Simulation summary

ωB97M-V/SMD//B3LYP-D4 gives Si-N cleavage by aqueous HF/HCl in a Si(CH₃)₂(NH₂)-NHSiH₃ cluster representing SiCN (with 3 extra water molecules treated explicitly, 1 mol L⁻¹ preassembled etchant, via an associative pathway) (remark: this method missed its lab check; in ωB97M-V/SMD it lies below a neighboring minimum, so is no barrier from that side) a ΔG of TS2 vs. separated reactants (H transfer, 25 °C) of -42.8 kJ mol⁻¹. DD-r²SCAN predicts that a Ti–vacancy defect pair (Ti_Ga–V_O) in beta-gallium(III) oxide in C2/m (Ga site: 6-fold O coordination, mean distance 2.00 Å, O site: 3-fold Ga coordination, mean distance 1.87 Å, net moment 1 μB (q = +2) and 0 μB (q = +1), metastable geometry for q = +2) (remark: one charge is never the lowest (negative U); the pair isn't bound at some charges; the host also self-traps holes; such values missed their lab check) has a classical (Franck-Condon) emission energy for radiative hole capture at charge +1 of 1.06 eV and an optical ionization energy (vertical) for hole detrapping from charge +2 of 3.94 eV. binary-encounter-Bethe (BEB) theory on G0W0 levels//ωB97X-D3(BJ) gives gaseous GeCl(OH)3 (name: chlorotrihydroxygermane) (remark: not checked against measurements) an incident electron energy at maximum ionization cross section of 84 eV. HSE06 hybrid DFT gives an As–Se defect pair (As_Si–Se_Si) in silicon-I (charge 0, spin 1/2, about C3v symmetry, nucleus: Si with 4 Si at 2.36 Å, 4.46 Å from the atom with the most spin, mean of 3 alike) (remark: probably depends on the cell's size; the isotropic part lacks core polarization) a Si-29 contact hyperfine constant of -13.1 MHz and an anisotropic ²⁹Si hyperfine constant b (A∥ = a + 2b) of 0.07 MHz. r²SCAN+rVV10 gives the etch step *HfF5 + HF(g) → *HfF5-F + H (on 1 O) (HF splitting its H-F bond) on amorphous-phase HfO₂, θ(F) = 6.7 nm⁻² (at a site where one Hf atom starts bonded to F at 1.89, F at 2.06, F at 2.09, F at 2.15, F at 2.16, O at 1.96 Å, 1.19 nm² cell) (remark: one patch of a glass that a learned potential made; one site of one small amorphous model; the surface is metastable, as it has a lower form) a ZPE correction to the activation energy from the adsorbed state of -0.09 eV, a ΔZPE‡ (separated reactants → TS) of -0.02 eV, a ΔZPE_ads (before reaction) of 0.08 eV and a zero-point contribution to the reaction energy, referenced to the separated reactants and taken to the product of 0.08 eV. HSE06 ΔSCF on r²SCAN geometries gives an Y–H defect pair (Y_Zr–Hᵢ) in zirconium silicate in I4₁/amd (charge 0, atom: O with 1 H at 0.99 Å, 1 Si at 1.70 Å, 1 Zr at 2.33 Å and 1 Y at 2.52 Å, 1.0 Å from the defect) (remark: such values missed their lab check) an O 1s BE shift vs. pristine crystal of 2.45 eV. rev-vdW-DF2 with HSE06 band edges predicts that Sb-site Ag (Ag_Sb) in orthorhombic antimony triselenide (4c Wyckoff site, 6 Se neighbors at an average of 2.95 Å, chemical potentials referenced to the elemental phases (Δμ_i = 0)) (remark: a lower state may be missing; not checked against measurements) has a formation energy (E_F = E_g/2) of 0.84 eV and a favored charge state for the Fermi level at the gap center of -2 e. r²SCAN+rVV10 gives a T-phase (P4mm) BaTiO₃ (001) layer between two grounded Al (001) contacts (16 cation planes thick, ending in TiO2 below and BaO above, fcc Al strained to fit the film, started as one domain, polarized toward the top interface, polarity named as it started, planes counted from the interface that the polarization points away from) (remark: not checked against measurements; the film split into two opposed domains, so its polarization and field are only means; an electrode reconstructed) a LDOS at E_F (cation plane 7) of 0.90 per eV per cation, a LDOS at E_F (cation plane 8) of 0.013 per eV per cation, a LDOS at E_F (cation plane 9) of 1.1 per eV per cation, a LDOS at E_F (cation plane 10) of 0.013 per eV per cation, a LDOS at E_F (cation plane 11) of 0.90 per eV per cation and a LDOS at E_F (cation plane 12) of 0.010 per eV per cation.